Q: What does PBEsol give for C2Si3 in Cm?
A: The volume is 11.7 Å³/atom.

Q: What does HSE06 give for Tl2RbCO3F in P2_1/m?
A: The mean distance from Tl to its 8 nearest neighbours is 2.996 Å and the mean distance from Rb to its 8 nearest neighbours is 3.062 Å.

Q: What does OFR2 give for TiVAl2 in I4/mmm (remark: doubtful: it includes the strain energy of another functional's geometry)?
A: The formation energy is -0.35 eV/atom.

Q: What does HISS give for Ga2FeSi in P6_3/mmc ((0001) in-plane biaxial strain of -2.4%)?
A: The lowest optical phonon at the zone centre (negative if imaginary) is 116.4 cm⁻¹.

Q: What does HSEsol give for AuK5O2Te in P4/mmm?
A: The theoretical smallest direct gap is 2.622 eV.

Task: estimate the HSE12 result for rutile CrO2 in P42/mnm (remark: not the ground state).
Answer: magnetic moment 0.00 μB/atom
When it is measured, the saturation moment per atom is 0.67 μB (rutile, 0 K).

Q: What does PET-OMat-S+D3(BJ) (machine-learned potential) give for Al2CaC2 in P-3m1?
A: The bulk modulus is 129 GPa.

Task: estimate the r2SCAN result for Mg5ZnO6 in P-3m1.
Answer: volume 9.4 Å³/atom